ordered Al0.5In1.5S3 (Cm) was studied in TASK (remark: doubtful), where its mh* (harmonic average over directions) equals 0.958 m_e. FrYO2 (P6_3/mmc) was studied in PET-MAD-S 1.6 (machine-learned potential), where its isotropic shear modulus μ (Hill approximation) equals 31.97 GPa, its aggregate Young's modulus Y (VRH) equals 85.97 GPa, its elastic stiffness c11 equals 180.4 GPa, its elastic stiffness c12 equals 62.64 GPa, its elastic stiffness c13 equals 37.94 GPa and its elastic stiffness c33 equals 191.1 GPa.